* HgCdTe2 (space group Cm): r2SCAN + SOC (remark: The undoped crystal's own electrons and holes change the coefficient by 10 μV/K or more up to 10¹⁸ per cm³ at 300 K, up to 10¹⁹ at 600 K and up to 10¹⁹ at 900 K, and the second set's often at heavier doping and lower temperature too. Those values, of which some even have their sign reversed, hang on the gap, and on giving electrons and holes the same relaxation time. r2SCAN usually makes a gap too narrow. HSE06 gives these bands a gap of 0.46 eV) undoped conductivity over relaxation time (third, 300 K) 0.12 ×10¹⁸ per Ω m s, undoped conductivity over relaxation time (third, 600 K) 0.60 ×10¹⁸ per Ω m s, undoped conductivity over relaxation time (third, 900 K) 1.3 ×10¹⁸ per Ω m s
* Ge₄SeS₃ (space group P-1), holes in the valence band: r2SCAN + SOC (remark: The undoped crystal's own electrons and holes change the coefficient by 10 μV/K or more up to 10¹⁸ per cm³ at 900 K, and the second set's often at heavier doping and lower temperature too. Those values hang on the gap, and on giving electrons and holes the same relaxation time. r2SCAN usually makes a gap too narrow. HSE06 gives these bands a gap of 1.60 eV) Seebeck coefficient at 900 K (doping 1e+18 per cm³) 682 μV/K, Seebeck coefficient at 900 K (doping 1e+19 per cm³) 506 μV/K, Seebeck coefficient at 900 K (doping 1e+20 per cm³) 313 μV/K, Seebeck coefficient at 900 K (doping 1e+21 per cm³) 143 μV/K
* Ba₃Sc₂O₅S (space group P4/mmm), negative charge carriers (e⁻): r2SCAN + SOC highest power factor over relaxation time (300 K) 4.5 ×10¹⁰ W/(m K² s), highest power factor over relaxation time (600 K) 14 ×10¹⁰ W/(m K² s), highest power factor over relaxation time (900 K) 23 ×10¹⁰ W/(m K² s)
* Ba₂VF₆ (space group P2₁/c): r2SCAN+U magnetic moment 0.33 μB per atom
* WSi (space group P4/nmm): r²SCAN plasma energy 3.4 eV, root mean square Fermi speed 0.60 ×10⁶ m/s, coupling weighted logarithmic mean phonon energy 22 meV, coupling weighted root mean square phonon energy 27 meV, lambda times mean square phonon energy 120 meV², phonon energy below which half of lambda lies 21 meV
* ZnMnP2O7 (space group P21/c), at 300 K: r2SCAN+U lattice thermal conductivity (a) 3.3 W/(m K), lattice thermal conductivity (b) 2.9 W/(m K), lattice thermal conductivity (c) 3.2 W/(m K)
* Ge₂O₃ (space group R-3), at 600 K: r2SCAN+rVV10 lattice thermal conductivity 11 W/(m K), isotopically pure lattice thermal conductivity 12 W/(m K), lattice thermal conductivity in 100 nm grains 6.2 W/(m K), lattice thermal diffusivity 4.0 mm²/s, isochoric heat capacity 2.88 MJ/(m³ K), heat capacity weighted anharmonic linewidth percent of frequency 3.3
* chalcopyrite NaPN2 (space group I-42d), electrons: HSE06 + SOC Seebeck coefficient at 900 K (doping 1e+18 per cm³) -626 μV/K, Seebeck coefficient at 900 K (doping 1e+19 per cm³) -428 μV/K, Seebeck coefficient at 900 K (doping 1e+20 per cm³) -237 μV/K, Seebeck coefficient at 900 K (doping 1e+21 per cm³) -95 μV/K